Computed values

SCAN gives a neutral sulfur-on-selenium antisite (next to 1 Hf and 2 Pt) in monoclinic HfPtS2Se2 in Pm (24-atom supercell, elemental reference states) (remark: doubtful: it includes the strain energy of another functional's geometry) a defect formation enthalpy ΔHf of -0.24 eV.

r²SCAN+D3(BJ) predicts that a 2D slab of tetradymite-type Bi2Te2Se in R-3m (layer count 3) has a hole effective mass (harmonic mean over directions) of 1.155 m0.

HSE06 predicts that the (100) surface of MnSeO3 in Pnma (6.0 Å film) (remark: not the ground state) has a net magnetization of 1.00 μB/atom.

PBEsol predicts that a nitrogen dopant on a sulfur site (site 2 of 5) in monoclinic Hg2Zn3S5 in Cm (site fraction 1/15) (remark: doubtful: it relaxed to a cell whose proportions differ from the given one's by over 8%) has a substitution energy E_sub of 3.01 eV.

PBEsol gives a copper dopant on a cobalt site in L21 FeCo2In (site fraction 1/16) a total spin moment ms of the cell of 39.99 μB and a largest atomic spin magnetic moment of 2.801 μB.

r²SCAN predicts that orthorhombic TiTaAl2 (110) in Pmmm (6.9 Å thick) has an average DOS within approximately ±0.2 eV of the Fermi level of 0.949 states/eV per atom.

PBE predicts that trigonal WMoN2 (11-20) in P3m1 (5.6 Å thick) (remark: doubtful: it includes the strain energy of another functional's geometry) has a surface energy per unit area of 2.40 J/m2.

PET-MAD-S 1.6 (machine-learned potential) gives monoclinic SnBiSbTe4 in C2/m a formation energy per atom of -0.07 eV/atom.

LAK gives Y2Sc4AlInN8 in P-1 (remark: doubtful: it includes the strain energy of another functional's geometry) a formation energy referenced to the C2/m phases of YSc2InN4 and YSc2AlN4 of 10.80 meV/atom.

rev-vdW-DF2 predicts that a sheet of GeSb2Se4 in R3m (1 layer) has a formation energy per atom of -0.21 eV/atom.

PW91 predicts that a tin dopant on a tungsten site (site 1 of 2) in monoclinic WMo3N4 in Cm (site fraction 1/4) has an average DOS within approximately ±0.4 eV of the Fermi level of 0.387 states/eV per atom.

LDA predicts that a neutral vacancy on the gallium sublattice (site 2 of 4) in trigonal Ga4Te3Se in P3m1 (supercell of 32 atoms) (remark: doubtful) has a total spin moment ms of the cell of 0.331 μB and a largest atomic spin magnetic moment of 0.034 μB.